Simulation summary

Compound & Space group & Functional & Enthalpy of mixing ΔH$_{mix}$ from the Cm end members GaAl$_{5}$N$_{3}$P$_{3}$ and InAl$_{5}$N$_{3}$P$_{3}$ [meV atom⁻¹] \\
\hline
InGaAl10N6P6 & P1 & DFT-LDA & 2.894 \\